First-principles data

compound, space group, case, functional, Tr(κL)/3 at 300 K [W/(m K)], lattice thermal conductivity κ⊥ (normal to c) at 300 K [W/(m K)], lattice contribution to the c-axis thermal conductivity at 300 K [W/(m K)], isotropic average of the lattice thermal conductivity tensor at 300 K in the absence of isotopic disorder [W/(m K)], experiment
GaAl2PAs2, P3m1, at 4 GPa, PET-OMAD-S (machine-learned potential), 26.97, 30.48, 19.93, 27.19, -
famatinite-type In0.75Ga0.25As, I-42m, -, PET-OMat-S (machine-learned potential), 13.81, 14.13, 13.15, 13.83, "In0.75Ga0.25As (alloy, F-43m): thermal conductivity 0.08 W/(cm K) (polycrystal, 300 K)"